First-principles data

orthorhombic ordered Ba2.5Ca0.5SiO [Imm2, #44]
functional: PET-OMAD-S (machine-learned potential)
remark: doubtful: the cell and its end members may not have kept one structure
energy relative to the composition-weighted average of Ca3SiO and Ba3SiO in their Imma forms: 34.37 meV atom⁻¹